[DD-PBE0 on HSE06 geometries] monoclinic zirconia, Ca on the Zr site, charge -1, spin 1/2, about C1 symmetry, nucleus: Zr with 7 O at 2.03 to 2.31 Å, 4.55 Å from the atom with the most spin (remark: this charge is never the stable one; the isotropic part lacks core polarization): Zr-91 spin-dipolar hyperfine constant A_dip (A∥ = A_iso + 2A_dip) = -0.42 MHz
[PBEsol on HSE06 geometries] ordered Hf0.5Zr0.5O2 [Pc], Si on the Hf site next to Ta on the Hf site, polar orthorhombic phase, Hf and Zr in alternate (001) planes, charge 0, spin 1/2, about C1 symmetry, nucleus: Zr with 7 O at 2.06 to 2.26 Å, 3.35 Å from the atom with the most spin (remark: hardly checked against measurements for such a metal; this charge is never the stable one; the isotropic part lacks core polarization): Zr-91 spin-dipolar hyperfine constant A_dip (A∥ = A_iso + 2A_dip) = -1.21 MHz